[DFT-r2SCAN] ZrO2 (Pca2₁) doped with Ti at 6.25% of the cation sublattice, (001) film, +2% biaxial strain, Zr30Ti2O64 SQS cell, homogeneous polarization switching with polar and spacer layers interchanged (remark: not checked against measurements): total energy change on polarization reversal with the dopant configuration frozen = 0.0 meV per formula unit, P_sp (half the switching charge along c) = 37.3 μC/cm²
[r2SCAN+rVV10] Ta in place of Hf paired with N in place of O at the 180° domain wall on (010) in polar orthorhombic (Pca21) HfO2, Pbca-like wall with tetragonal mode reversed and polar layers in registry, q = 0, defect pair at (0, 0, 0) and (0.25, -0.25, -0.25) in the nonpolar parent cell, 3-fold coordinated O site, one pair per 53 Å² of wall: distance from N to its nearest bonded neighbor in the preferred domain = 1.91 Å, q_Bader(N) in the preferred domain = -1.61 e
[LC-ωPBE-D3(BJ)/SMD//B3LYP-D4] aqueous oxidation of the Si-Si bond of SiH(OH)-SiH2 in the ring SiH(OH)(SiH2)4 (a cluster model of amorphous silicon) by HO2⁻, extra explicit H2O: 3, etchant: 1 mol/L, reaction type: multistep oxidation (remark: this method missed its lab check): Gibbs energy change ΔG for forming the prereaction complex from the separated reactants at 25 °C = -12.8 kJ mol⁻¹, relative Gibbs energy of TS1 (Si-O formation, 25 °C, separated reactants taken as zero) = 19.7 kJ mol⁻¹, Gibbs free energy of the intermediate (adduct) relative to the separated reactants at 25 °C = -2.2 kJ mol⁻¹, Gibbs free energy change from the separate reactants to transition state 2 (Si–O bond formation, Si–Si and O–O bond rupture, H transfer) at 25 °C = 27.8 kJ mol⁻¹, ΔG of the product complex vs. separated reactants (25 °C) = -527.7 kJ mol⁻¹
[harmonic transition-state theory on r2SCAN+rVV10//rev-vdW-DF2] reaction Al(CH3)3* → Al(CH3)2* + CH3* on Al/Ni-terminated NiAl(110) precovered with 7.5 Cl per nm², lateral cell area: 0.94 nm² (remark: the same calculation in rev-vdW-DF2 missed its lab check on clean surfaces' barriers): decadic logarithm of the forward rate coefficient in s⁻¹ at 200 °C = 4.9, decadic logarithm of the forward rate coefficient in s⁻¹ at 300 °C = 5.8, decadic logarithm of the forward rate coefficient in s⁻¹ at 400 °C = 6.5, base-10 logarithm of the reaction probability per incident gas molecule at 300 °C, if not blocked by the layer = -5.7
[DD-PBE0 on HSE06 geometries] low quartz (SiO2), B substitutional on Si, charge +1, spin 1, about C2 symmetry, nucleus: Si with 4 O at 1.60 to 1.66 Å, 3.55 Å from the atom with the most spin, mean of 2 alike (remark: a lower, rearranged state exists; HSE06, which gave the structure, may spread the hole too far; the isotropic part lacks core polarization): ²⁹Si a_iso = 1.44 MHz, axial component b of the ²⁹Si hyperfine tensor (A∥ = a + 2b) = -0.78 MHz
[RPBE//r2SCAN+rVV10] AlN(000-1) surface with hydrogen adatoms, reaction H* + H* → H2(g) (recombinative desorption) at two neighbouring top atoms (N-H and N-H), θ_H = 0.75 ML, cell area 1.00 nm² (remark: not checked against measurements): reaction energy ΔE_r to the isolated products = 4.52 eV
[PBE0-D3(BJ)//ωB97X-D3(BJ)] the gas-phase dissociative ionization e⁻ + ZnCl(dmp) → ZnCl⁺ + dmp + 2 e⁻, dmp: 3-dimethylaminopropyl (remark: not checked against measurements): 0 K thermochemical limit for the reaction = 12.41 eV
[r2SCAN+rVV10//rev-vdW-DF2] SiH4 adsorbed on Mo(110) precovered with 5.3 Cl per nm², 1.12 nm² cell (remark: the same calculation in rev-vdW-DF2 missed its lab check on clean surfaces; the layer rearranges into a higher form than its reference, and a lower one may exist; it may split as it lands): adsorbate binding energy (negative = attractive) = -1.99 eV
[PBEsol ΔSCF on HSE06 geometries] nitrided SiO2 film on the polar 4H-SiC surfaces, Si atom (bonded to 3 O at 1.61 to 1.64 Å and 1 Si at 2.57 Å; 1.3 Å from the defect's centre; 4.6 Å into the amorphous SiO2 from the interface at the Si face (0001) of 4H-SiC) at an O vacancy (charge 0; 4.6 Å into the amorphous SiO2 from the interface at the Si face (0001) of 4H-SiC) in a stack (remark: atoms' shifts narrowly missed their lab check; one small model of the interface; the frozen core made Si's shifts 12% too large in test molecules; includes this model's interface dipole): Si 2p core-level shift (CLS) referenced to the average binding energy inside the 4H-SiC with the defect absent = 1.88 eV, initial-state contribution to the Si 2p core-level shift relative to the mean line position inside defect-free 4H-SiC = 0.92 eV, Si 2p CLS, final-state part (ref. mean line inside defect-free 4H-SiC) = 0.96 eV
[r2SCAN on HSE06 geometries] diamond cubic Si (No. 227), pair made of a substitutional Au dopant and O at an interstitial site, charge 0, spin 1/2, about Cs symmetry, nucleus: O with 2 Si at 1.62 to 1.63 Å, part of the defect, 3.79 Å from the atom with the most spin (remark: in a test radical the isotropic part was over 25% off the all-electron value): isotropic ¹⁷O HFCC = 0.64 MHz, anisotropic ¹⁷O hyperfine coupling constant b (A∥ = a + 2b) = 0.10 MHz
[rev-vdW-DF2] β-Si3N4(0001) with 6.0 NH2/nm² and 6.0 NH/nm², band of the N-H stretch of weakly hydrogen-bonded NH bonded to two Si (mixed with the antisymmetric N-H stretch of NH2 bonded to Hf and Si; one mode per cell) at the reacting site after the step N-H* + Hf(NMe2)4 → N-Hf(NMe2)3* + HNMe2, A_cell = 1.5 nm² (remark: such values missed their lab check in r2SCAN+rVV10; the product may have lower forms): harm. freq. = 3410 cm-1
[r2SCAN+rVV10] pristine (100) surface of TiN, reaction RuO4 → RuO3* + O* at a full inhibitor layer of butanal (bound by butanal → C4H7O* + ½ H2; 5.6 per nm²), slab cell with a surface area of 1.78 nm² (remark: not checked against measurements; other bonds change too; the inhibitors move aside, over an unknown barrier): ΔE_r for forming the adsorbed products from the non-interacting reactants = -7.21 eV
[B2GP-PLYP-D3(BJ)//ωB97X-D3(BJ)] gas-phase dissociative electron attachment e⁻ + Hdmae → CH2NMe2 + CH2OH⁻, parent molecule: 2-dimethylaminoethanol (remark: not checked against measurements): 0 K thermochemical limit for the reaction = 3.57 eV
[ωB97M-V//ωB97X-D3(BJ)] gas-phase dissociation Co(EtCp)H⁺ (rearranged) → Co(EtCp) + H⁺ (remark: not checked against measurements): D(0 K) = 9.27 eV
[DFT-HSE06] AlB2-type HfB2, at the r2SCAN equilibrium geometry: ballistic conductance per unit area across the (0001) plane = 0.332 ×10¹⁵ S/m², ballistic conductance per unit area across the (10-10) plane = 0.353 ×10¹⁵ S/m², ballistic conductance per unit area across the (11-20) plane = 0.355 ×10¹⁵ S/m², ballistic conductance per unit area across the (10-11) plane = 0.353 ×10¹⁵ S/m²
[DFT (LDA)] Hf0.5Zr0.5O2 (Pca2₁) doped with Sn at 18.8% of the cation sublattice, stress-free, Hf13Zr13Sn6O64 SQS supercell, one configuration: tr(ε^S)/3 (static, relative) = 22.8, static relative permittivity ε_r along the long axis a at constant strain = 19.2, κ along b (static, fixed strain) = 24.2, ε_cc(0) at fixed strain, c being the polar axis = 24.9